Computed values

* CaPd2P2 (I4/mmm): GGA-PBE cell volume per atom 17 Å3/atom
* L11 PtCu (R-3m), +3% biaxial strain in the (0001) plane: PET-MAD-S 1.6 (machine-learned potential) cell volume per atom 14 Å3/atom